compound & space group & case & functional & remark & result \\
\hline
clean Al(100) surface after uptake of 12.6 S atoms/nm² & - & reaction S(g) → S(surface), 1.27 nm² surface cell & r2SCAN+rVV10 & this method missed its lab check; a rebuilt layer, which a real surface needn't reach & mean reaction energy between zero coverage and this coverage -5.09 eV \\
BN & F4̄3m & S interstitial migration, path: the lowest for long-range travel, charge +2 & PBEsol & a change of spin could lower the barrier; a rival form or path lies close; not checked against measurements & lowest eigenvalue of the saddle-point elastic dipole tensor relative to the orientation-averaged ground state (positive for lattice expansion) -15.7 eV; middle principal value of the elastic dipole difference between the transition state and the orientational average of the ground state, positive for expansion 4.9 eV; largest eigenvalue of ΔPij = Pij(saddle) − ⟨Pij(ground state)⟩ averaged over orientations (positive for lattice expansion) 6.0 eV \\
HCHO adsorbed on Ir(111) precovered with 7.8 CO per nm² & - & 1.03 nm² cell & rev-vdW-DF2 & this method missed its lab check on clean surfaces; the layer rearranges into a higher form than its reference, and a lower one may exist & E_ads (negative if bound) -0.70 eV \\
monoclinic ZrO₂ & P2₁/c & (Ta_Zr–Ge_Zr) defect complex, charge 0, spin 1/2, about C1 symmetry, nucleus: Ta with 7 O at 1.96 to 2.25 Å, part of the defect, 3.89 Å from the atom with the most spin & DD-PBE0 on HSE06 geometries & transition-metal guests' couplings missed their lab check; this charge is never the stable one; the isotropic part lacks core polarization & ¹⁸¹Ta anisotropic hyperfine parameter b (A∥ = a + 2b) 0.81 MHz \\
amorphous In-Ga-Zn-O (In:Ga:Zn = 3:2:1) & - & Ga atom (bonded to 4 O and 1 H; to 5 O without the defect; 1.87 Å from the defect) at an O vacancy holding two H (charge 0; as two H on metals; the missing O was bonded to 3 In and 1 Ga; nearest metals In at 2.1 Å, Ga at 2.2 Å, In at 2.4 Å, In at 2.4 Å and Ga at 3.7 Å) & HSE06 on r2SCAN geometries & such values missed their lab check; a learned potential made the glass & nuclear quadrupole coupling constant C_Q of ⁷¹Ga 20.8 MHz \\
ZnO & - & Ir_Zn defect, most stable configuration of each charge state & r²SCAN & not checked against measurements & relaxation volume at charge +2, Fermi level at the top of the valence band 11.8 Å3; V_rel (q = +2, EF = CBM) 15.1 Å3; slope of defect formation energy vs. (001) biaxial tensile strain, charge state +2, Fermi level at VBM -187 meV/%; strain sensitivity of the defect formation energy under [100] uniaxial tensile stress, signed minimum over orientations (q = +2, Fermi level at VBM) -70 meV/%; formation energy change per unit tensile strain under [100] uniaxial stress, highest value over orientations, q = +2, EF at the valence band maximum -8 meV/% \\
Ga₂O₃ in the amorphous state & - & O atom (bonded to 3 Ga; 3.65 Å from the defect) at interstitial H (charge -1; as a hydroxyl; nearest metals Ga at 2.5 Å, Ga at 2.5 Å, Ga at 2.7 Å, Ga at 2.9 Å and Ga at 3.1 Å) & LAK on r2SCAN geometries & such values missed their lab check; a learned potential made the glass; metals trap two of the electrons & ¹⁷O NMR quadrupolar coupling parameter C_Q 5.91 MHz \\
the gas-phase reaction HfCl4 + SiH3OSiOSiH3 → Hf(SiCl(OSiH3)2)Cl3 & - & second reactant: a molecular model of a twofold Si, which is a silylene; surface modeled: silica & ωB97M-V//ωB97X-D3(BJ) & not checked against measurements; the new group bends back onto the metal, which a surface may not allow & 298 K reaction enthalpy -42.7 kJ mol⁻¹; ΔrG(100 °C, 1 bar) 18.8 kJ mol⁻¹; ΔrG(200 °C, 1 bar) 36.4 kJ mol⁻¹; ΔrG(300 °C, 1 bar) 54.0 kJ mol⁻¹; ΔrG(400 °C, 1 bar) 71.5 kJ mol⁻¹ \\